Benchmark for (NH4)6Sb4(SO4)3F12 (P3)

### Static dielectric constant
| source | value | notes |
|---|---|---|
| PBEsol | 9.91 | calculated |
| r2SCAN | 9.2 | calculated |
| HSE06 | 9.87 | calculated |
| PBE+D3 | 9.75 | calculated |
| r2SCAN+D3 | 8.06 | calculated |
| r2SCAN+rVV10 | 7.98 | calculated |
| LDA | 9.01 | calculated |
| expt. | 7.6 | single crystal, along a, independent of temperature |

### Lattice constant c
| source | value | notes |
|---|---|---|
| r2SCAN | 7.508 Å | calculated |
| r2SCAN+D3 | 7.437 Å | calculated |
| r2SCANh | 7.497 Å | calculated |
| r2SCAN+rVV10 | 7.415 Å | calculated |
| HSEsol | 7.44 Å | calculated |
| revPBE+D3 | 7.565 Å | calculated |
| HSE06+D3 | 7.475 Å | calculated |
| PBEsol | 7.48 Å | calculated |
| r2SCAN+D4 | 7.467 Å | calculated |
| LDA | 7.299 Å | calculated |
| PBE+D3 | 7.536 Å | calculated |
| r2SCAN0 | 7.479 Å | calculated |
| expt. | 7.514 Å | trigonal, single crystal, 153 K, X-ray diffraction |

### Lattice constant a
| source | value | notes |
|---|---|---|
| r2SCAN+rVV10 | 16.8 Å | calculated |
| PBEsol | 17.2 Å | calculated |
| r2SCAN0 | 16.98 Å | calculated |
| r2SCAN+D4 | 16.86 Å | calculated |
| PBE+D3 | 17.16 Å | calculated |
| r2SCANh | 16.99 Å | calculated |
| HSEsol | 17.1 Å | calculated |
| revPBE+D3 | 17.17 Å | calculated |
| r2SCAN+D3 | 16.87 Å | calculated |
| LDA | 16.63 Å | calculated |
| r2SCAN | 17.01 Å | calculated |
| HSE06+D3 | 16.99 Å | calculated |
| expt. | 17.104 Å | trigonal, single crystal, 298 K, X-ray diffraction |
| expt. | 16.993 Å | trigonal, single crystal, 153 K, X-ray diffraction |